| Compound | Symmetry | Case | Functional | Remark | Result |
|---|---|---|---|---|---|
| NbMo2RuN4 | P3m1 | neutral Nb vacancy, 32-atom cell | SG4 | - | near-Fermi-level density of states (DOS, window half-width ≈ 0.4 eV) 0.542 states/eV per atom |
| Gd4RhIn | F-43m | Ge(In) center, substituted fraction x = 1/4 | r²SCAN | - | substitution energy -0.07 eV |
| BaSn2O3 | C2/c | - | HSE | doubtful | effective mass of electrons 0.58 mₑ |
| Ir2PtNiAl4 | P4mm | (110) surface, 10.4 Å slab | MACE-MPA-0 (machine-learned potential) | - | E_surf 1.53 J m-2 |
| ScGaAl | - | thin (001)-oriented layer, slab thickness of about 8 Å, indexed in the ordered cell, Ga atoms nearest the surface replaced with In | HSE | - | work function Φ 3.63 eV |
| Mn4Si3Ge | R3 | - | r²SCAN | - | calculated electronic band gap 0.00 eV |
| MgSnN2 (magnesium tin nitride) | - | thin (100)-oriented layer, approximately 9 Å in thickness, {10-10}-oriented in the parent hexagonal frame, germanium in place of the outermost tin | HSE | - | calculated direct band gap 1.891 eV |
| NbWSe3Te | P3m1 | As substituting for Te (site 2 of 2), 1 in 6 | rVV10 | - | substitution energy 0.58 eV |
| AuCoS2 | P2/c | (010) surface, 6.6 Å slab | r²SCAN | - | E_surf 0.71 J m-2 |
| Ti4NiC2 | Cmcm | Mn(Ni) center, substituted fraction x = 1/6 | r2SCAN+rVV10 | - | substitution energy 1.37 eV |
| Rb2CoNi2S4 | Fmmm | V(Co)^{0} center, calculated in a cell of 36 atoms | GGA-PBEsol | - | calculated highest occupied to lowest unoccupied eigenvalue gap 0.000 eV |
| TaNbCAs | P-3m1 | Ge substituting for As, 1 in 8 | r²SCAN | - | lattice parameter a 3.332 Å; c-axis lattice parameter 11.88 Å; average nearest-neighbor distance at the 6-coordinate dopant site 2.671 Å; change in cell volume per atom -0.080 % |